Computed values

[r²SCAN+rVV10] NaCuSeF in P4/nmm: difference in %R between polarizations (λ = 1064 nm) = 62 points
[r²SCAN+rVV10] AgCuZnGaS₄ in I4̄: difference in %R between polarizations (λ = 1064 nm) = 51 points